{"compound": "Si", "system": "Ni on a lattice site, spin state with total moment 0 μB for defect charge 0 and 1 μB for defect charge -1", "method": "HSE06", "remark": "the spin is unsure; other motions may carry the capture; the carrier changes its orbital on the way; such barriers missed their lab check, and real ones can be far lower", "Marcus hole-capture barrier, q = -1 [eV]": 0.29}
{"compound": "AlN", "system": "Ca incorporated on the Al sublattice, spin state with total moment 1 μB for defect charge 0 and 0 μB for defect charge -1", "method": "HISS", "remark": "such barriers missed their lab check, and real ones can be far lower", "Marcus hole-capture barrier, q = -1 [eV]": 0.08}
{"compound": "β-Ga₂O₃", "space_group": "C2/m, #12", "system": "Hg incorporated on the Ga sublattice, 6-coordinate Ga site, mean Ga–O bond length 2.00 Å, spin-only moments 1 μB (charge 0) and 0 μB (charge -1)", "method": "HSE06", "remark": "the host also self-traps holes; such barriers missed their lab check, and real ones can be far lower", "Marcus hole-capture barrier, q = -1 [eV]": 0.11}
{"compound": "c-In₂O₃", "system": "Ga incorporated on the In sublattice, 6-coordinate In site, mean In–O bond length 2.18 Å, spin-only moments 1 μB (charge +1) and 0 μB (charge 0)", "method": "HSE06", "remark": "from an extrapolated curve; such barriers missed their lab check, and real ones can be far lower", "Marcus electron-capture barrier, q = +1 [eV]": 0.45}